DFT results

Q: What does PET-OMAD-S (machine-learned potential) give for Ge₅C₇ [Pmm2]?
A: The shear modulus (Hill average) is 94.81 GPa and the Young's modulus (Hill average) is 242.3 GPa.

Task: estimate the r2SCAN result for TaNbAs2O10 [Pm].
Answer: density 6.095 g/cm³, mean distance to the nearest neighbour 1.828 Å, lattice constant a 3.720 Å, lattice constant b 3.569 Å, lattice constant c 12.09 Å and β of the conventional cell 97.76 °

Q: What does PBE give for RbKZn₂F₆ [Fm3̄m] (remark: without LO-TO splitting)?
A: The highest zone-center phonon is 476 cm⁻¹.

Task: estimate the PBE+D4 result for montroydite (HgO).
Answer: formation energy -0.33 eV per atom
Measurements on it find a formation enthalpy of -90.7 kJ/mol (298.15 K, red form).